First-principles data

formula, space group, system, method, result, observed
orthorhombic CoGe₂, Cmce, -, r2SCAN meta-GGA, net spin moment 0.0 μB/atom, -
monoclinic Ir₃Sc₃B, P2/c, non-spin-polarized, r2SCAN meta-GGA, computed band gap Eg 0.0 eV, -
tetragonal SnCd₃P₂S₂, P4̄m2, -, r²SCAN+rVV10, mass per unit volume 4.81 g/cm3; energy above the convex hull of competing phases 5 meV per atom; E_coh 3.06 eV/atom, -
Sn6Ge, P-1, -, r2SCAN meta-GGA, net spin moment 0.0 μB/atom, -
tetragonal Ru₄LaNaAs₄, P4mm, -, r2SCAN meta-GGA, mass per unit volume 7.99 g/cm3; energy above the convex hull of competing phases 127 meV per atom; E_coh 4.70 eV/atom; N(EF) 0.68 per eV per atom, -
monoclinic Ta₂Cu₂Se₅, P2₁/m, -, r²SCAN+rVV10, mass per unit volume 8.06 g/cm3; energy above the convex hull of competing phases 52 meV per atom; E_coh 4.94 eV/atom; N(EF) 0.24 per eV per atom, -
RuO2, I4/m, -, r2SCAN meta-GGA, bulk modulus 125 GPa, RuO2 (P42/mnm): bulk modulus = 270 GPa
TiCr3Al2, P-3m1, -, r2SCAN meta-GGA, E_form -0.2 eV/atom, -
monoclinic ZrMgSe₃, P2₁/m, -, r²SCAN+rVV10, atomic volume 24 Å3/atom, -
monoclinic Sr₅BaAs₃, C2/c, -, r2SCAN meta-GGA, E_form -1.1 eV/atom, -
triclinic OsNa₂F₇, P1̄, -, r2SCAN meta-GGA, E_form -2.4 eV/atom, -
monoclinic V₂CaO₆, C2/m, -, r²SCAN+rVV10, atomic volume 12 Å3/atom, -
orthorhombic Cs₄AgCuHF₉, Pmmm, -, r²SCAN+U+rVV10, mass per unit volume 4.63 g/cm3; energy above the convex hull of competing phases 47 meV per atom, -
orthorhombic RuNaKO₄, Pnna, -, HSE06 hybrid DFT, computed band gap Eg 2.5 eV, -
triclinic V₂IrO₇, P1̄, -, r²SCAN+rVV10, atomic volume 17 Å3/atom, -
ZnMnO2, P3m1, -, HSE06 hybrid DFT, net spin moment 0.0 μB/atom, -